crystal; symmetry; case; method; remark; magnetic moment per atom [μB/atom]
V3CrSe8; R-3m, #166; 2D slab, 2-layer-thick film; r2SCAN; -; 0.45
MoMnAs; -; (110)-cut slab, around 8 Å in thickness, indices relative to the ordered structure's axes; r2SCAN; doubtful; 0.33